Crystal & Symmetry & System & Theory & Average DOS within approximately ±0.2 eV of the Fermi level [states/eV per atom] & Elastic strain energy [meV atom⁻¹] & Mean in-plane stress (negative in compression) [GPa] \\
\hline
NiB$_{4}$ & R$\bar{3}$m, no. 166 & ε$_{biax}$ = -1% in the (0001) plane & DFT-PBEsol & 0.171 & 1.899 & -4.217 \\